Calculations on Ga2Al2AsSb3 in Fmm2 (Amm2 order) with GGA-PBEsol yield an energy relative to the ordered Pmm2 structure of -3.000 meV/atom.
Calculations on Cd4SSeTe2 in Fmm2, no. 42 with GGA-PBEsol yield an energy relative to the ordered Pmm2 structure of -0.901 meV/atom.
With GGA-PBEsol, we obtain for In4P2BiSb in Pm (Pm order with 83% unlike pairs) an energy relative to the ordered Pmm2 structure of 0.745 meV/atom.
With HSE, we obtain for Hf2CN in I41/amd, no. 141 (remark: doubtful: it includes the strain energy of another functional's geometry) an energy relative to the ordered Pmm2 structure of -13.51 meV/atom.
Calculations on ScCoBC in Pm (Pm order with 33% unlike pairs) with GGA-PBEsol yield an energy relative to the ordered Pmm2 structure of -13.80 meV/atom.
Calculations on In4AsSb3 in Amm2 with TM (remark: doubtful: it includes the strain energy of another functional's geometry) yield an energy relative to the ordered Pmm2 structure of 6.171 meV/atom.
With SevenNet-l3i5 (machine-learned potential), we obtain for Mg2CdSnSe4 in Pmmm, no. 47 an energy relative to the ordered Pmm2 structure of 9.124 meV/atom.
With r²SCAN, we obtain for AlGaS2Te in Cc, no. 9 an energy relative to the ordered Pmm2 structure of 0.130 meV/atom.
Calculations on ordered Zn0.75Hg0.25Se in Fmm2, no. 42 (Amm2 order) with HSE yield an energy relative to the ordered Pmm2 structure of -2.649 meV/atom.
With HSE, we obtain for Mo3VS8 in Cmcm, no. 63 (remark: doubtful: it includes the strain energy of another functional's geometry) an energy relative to the ordered Pmm2 structure of 6.231 meV/atom.
With sX-LDA, we obtain for InAl3As4 in Amm2 (remark: doubtful: it includes the strain energy of another functional's geometry) an energy relative to the ordered Pmm2 structure of 8.683 meV/atom.
With HISS, we obtain for BeZnSeTe in Ima2, no. 46 (remark: doubtful: it includes the strain energy of another functional's geometry) an energy relative to the ordered Pmm2 structure of 2.756 meV/atom.